We ran rev-vdW-DF2 on NH₂ on the bare TiC(100) surface (not dissociated, surface concentration 0.82E14 cm-2) and found that its shortest N-Ti bond length between adsorbate and surface is 2.17 Å.
We ran vdW-DF2 on Hf(NEtMe)4 adsorbed on bare TiN(111), ending in Ti (not dissociated, surface concentration 0.68E14 cm-2) (remark: at best metastable, as a reacted form is lower in r2SCAN+rVV10) and found that its shortest N-Ti bond length between adsorbate and surface is 2.37 Å.